Simulation summary

orthorhombic NaCN4H3O in Pmma, B_C center, 1/4 substitution by HSE06+D3 => cell parameter a 6.244 angstrom, lattice constant b 5.827 angstrom, lattice parameter c 5.627 angstrom, avg. dopant–NN distance 1.180 angstrom, volumetric strain based on volume per atom 0.112 %
tetragonal HfMoNb in P4/nmm by r2SCAN => cell parameter a 3.280 angstrom, lattice parameter c 10.25 angstrom, theoretical density 11.06 g cm⁻³, mean nearest-neighbour (NN) spacing 2.790 angstrom, Mo–neighbour distance averaged over the 13 closest atoms 2.987 angstrom